Cs2ZrP2 (Ibam) by r²SCAN+rVV10 -> quadrupole coupling size (Zr) 50.0 MHz, highest NQR line (Zr) 15.0 MHz, field gradient Vzz (P) 4.16 ×10²¹ V/m², field gradient's asymmetry (P) 0.30
Ba4CaCu2O6(CO3) (Amm2) by r²SCAN+U (remark: Its Cu is formally divalent, but has no moment here. Opposed spins weren't tried, and may lie lower and have a far wider gap, so this state and its values may be false) -> quadrupole coupling size (Ca) 1.57 MHz, highest NQR line (Ca) 0.316 MHz, field gradient Vzz (C) 3.19 ×10²¹ V/m², field gradient's asymmetry (C) 0.02
HfNb6Sn6 (P6/mmm) by DFT-r2SCAN -> quadrupole coupling size (Nb) 96.8 MHz, highest NQR line (Nb) 15.3 MHz
LaPd2CuGa2 (Cmmm) by DFT-r2SCAN -> quadrupole coupling size (Pd) 59.4 MHz, highest NQR line (Pd) 15.9 MHz, field gradient Vzz (Cu) -0.80 ×10²¹ V/m², field gradient's asymmetry (Cu) 0.04, quadrupole coupling size (Cu) 4.26 MHz, highest NQR line (Cu) 2.13 MHz
NaBaIr (R-3m) by DFT-r2SCAN -> quadrupole coupling size (Ba) 40.0 MHz, highest NQR line (Ba) 20.0 MHz
BiGaHfO5 (C2/c) by DFT-r2SCAN -> quadrupole coupling size (Ga) 13.6 MHz, highest NQR line (Ga) 6.83 MHz, field gradient Vzz (Hf) 18.5 ×10²¹ V/m², field gradient's asymmetry (Hf) 0.47, quadrupole coupling size (Hf) 1505 MHz, highest NQR line (Hf) 315 MHz
skutterudite cobalt triantimonide by DFT-r2SCAN -> quadrupole coupling size (Sb) 226 MHz, highest NQR line (Sb) 63.4 MHz
Ta6NbRu2 (C2/m) by DFT-r2SCAN -> quadrupole coupling size (Ru) 74.2 MHz, highest NQR line (Ru) 22.3 MHz